1. monoclinic Li3AlVS4 [P21/m]: r2SCAN+rVV10 compression modulus 54 GPa